Computed values

formula & case & theory & remark & ²⁷Al Fermi contact coupling A_iso [MHz] & ²⁷Al anisotropic hyperfine constant b (A∥ = a + 2b) [MHz] \\
\hline
AlN (aluminum nitride) & (Ti_Al–Be_Al) defect complex, charge +1, spin 1/2, about Cs symmetry, nucleus: Al with 4 N at 1.87 to 1.90 Å, 1.89 Å from the atom with the most spin, mean of 2 alike & r2SCAN on HSE06 geometries & the isotropic part lacks core polarization & -27.3 & 0.79 \\
corundum (aluminum oxide) & (Mg_Al–Ca_Al) defect complex, charge -1, spin 1/2, about C1 symmetry, nucleus: Al with 6 O at 1.85 to 1.98 Å, 2.8 Å from the atom with the most spin & DD-PBE0 on HSE06 geometries & the isotropic part lacks core polarization & -11.8 & 0.71 \\